First-principles data

CsHgIBr2 (P21/m)
functional: r2SCAN+rVV10 shifted to the HSE06 gap
long-wavelength index of refraction: 2.00
optical permittivity ε_opt: 4.01
real part of the complex refractive index at 589 nm: 2.10
optical birefringence (λ → ∞): 0.332
optical anisotropy Δn (589 nm): 0.412
Abbe no.: 13

C20H24Cl2N8Ru (I4)
functional: r2SCAN+rVV10 shifted to the HSE06 gap
long-wavelength index of refraction: 1.88
optical permittivity ε_opt: 3.52
real part of the complex refractive index at 589 nm: 2.00
optical birefringence (λ → ∞): 0.216
optical anisotropy Δn (589 nm): 0.346
Abbe no.: 5.6

Fr2PdF4 (P4/mmm)
functional: r2SCAN shifted to the HSE06 gap
long-wavelength index of refraction: 1.55
optical permittivity ε_opt: 2.41
real part of the complex refractive index at 589 nm: 1.57
optical birefringence (λ → ∞): 0.028
optical anisotropy Δn (589 nm): 0.029
Abbe no.: 54

ThLiCsS3 (Cmcm)
functional: r2SCAN+rVV10 shifted to the HSE06 gap
long-wavelength index of refraction: 2.15
optical permittivity ε_opt: 4.61
real part of the complex refractive index at 589 nm: 2.24
optical birefringence (λ → ∞): 0.145
optical anisotropy Δn (589 nm): 0.176
Abbe no.: 16

C11H16O5 (P-1)
functional: r2SCAN+rVV10 shifted to the HSE06 gap
long-wavelength index of refraction: 1.60
optical permittivity ε_opt: 2.55
real part of the complex refractive index at 589 nm: 1.61
optical birefringence (λ → ∞): 0.076
optical anisotropy Δn (589 nm): 0.080
Abbe no.: 65

SrMgNiP2O8 (P-1)
functional: r2SCAN+U shifted to the HSE06 gap
long-wavelength index of refraction: 1.67
optical permittivity ε_opt: 2.79
real part of the complex refractive index at 589 nm: 1.68
optical birefringence (λ → ∞): 0.025
optical anisotropy Δn (589 nm): 0.027
Abbe no.: 70

Tm2O2CN2 (P-3m1)
functional: r2SCAN shifted to the HSE06 gap
long-wavelength index of refraction: 1.94
optical permittivity ε_opt: 3.78
real part of the complex refractive index at 589 nm: 1.98
optical birefringence (λ → ∞): 0.337
optical anisotropy Δn (589 nm): 0.368
Abbe no.: 40

ScTl2KCl6 (R-3)
functional: r2SCAN+rVV10 shifted to the HSE06 gap
long-wavelength index of refraction: 1.85
optical permittivity ε_opt: 3.42
real part of the complex refractive index at 589 nm: 1.89
optical birefringence (λ → ∞): 0.005
optical anisotropy Δn (589 nm): 0.005
Abbe no.: 26

RbGeVBr6 (P312)
functional: r2SCAN+U+rVV10 shifted to the HSE06 gap
long-wavelength index of refraction: 2.05
optical permittivity ε_opt: 4.19
real part of the complex refractive index at 589 nm: 1.75
optical birefringence (λ → ∞): 0.210
optical anisotropy Δn (589 nm): 0.352
energy at which direct absorption first reaches 1 per micrometre: 1.67 eV

Rb2LiPdF6 (I4/mmm)
functional: r2SCAN shifted to the HSE06 gap
long-wavelength index of refraction: 1.62
optical permittivity ε_opt: 2.62
real part of the complex refractive index at 589 nm: 1.65
optical birefringence (λ → ∞): 0.035
optical anisotropy Δn (589 nm): 0.033
Abbe no.: 18

C16H10HgN4S4 (C2)
functional: r2SCAN+rVV10 shifted to the HSE06 gap
long-wavelength index of refraction: 2.00
optical permittivity ε_opt: 3.98
real part of the complex refractive index at 589 nm: 2.08
optical birefringence (λ → ∞): 0.344
optical anisotropy Δn (589 nm): 0.409
Abbe no.: 15

LiSr3FeO6 (R-3c)
functional: r2SCAN+U shifted to the HSE06 gap
long-wavelength index of refraction: 2.20
optical permittivity ε_opt: 4.84
real part of the complex refractive index at 589 nm: 2.38
optical birefringence (λ → ∞): 0.029
optical anisotropy Δn (589 nm): 0.047
Abbe no.: 6.7

ZnBa2O2F2 (I4/mmm)
functional: r2SCAN shifted to the HSE06 gap
long-wavelength index of refraction: 1.79
optical permittivity ε_opt: 3.22
real part of the complex refractive index at 589 nm: 1.82
optical birefringence (λ → ∞): 0.001
optical anisotropy Δn (589 nm): 0.002
Abbe no.: 42

BiYTe3 (R3m)
functional: r2SCAN+rVV10 shifted to the HSE06 gap
long-wavelength index of refraction: 3.72
optical permittivity ε_opt: 13.8
real part of the complex refractive index at 589 nm: 4.68
optical birefringence (λ → ∞): 0.156
optical anisotropy Δn (589 nm): 0.248
energy at which direct absorption first reaches 1 per micrometre: 1.41 eV

Sc2CeLi3Se6 (C2/m)
functional: r2SCAN shifted to the HSE06 gap
long-wavelength index of refraction: 2.31
optical permittivity ε_opt: 5.35
real part of the complex refractive index at 589 nm: 2.41
optical birefringence (λ → ∞): 0.111
optical anisotropy Δn (589 nm): 0.135
energy at which direct absorption first reaches 1 per micrometre: 2.78 eV

CuLaBaS3 (Cmcm)
functional: r2SCAN+rVV10 shifted to the HSE06 gap
long-wavelength index of refraction: 2.41
optical permittivity ε_opt: 5.79
real part of the complex refractive index at 589 nm: 2.55
optical birefringence (λ → ∞): 0.091
optical anisotropy Δn (589 nm): 0.102
energy at which direct absorption first reaches 1 per micrometre: 2.72 eV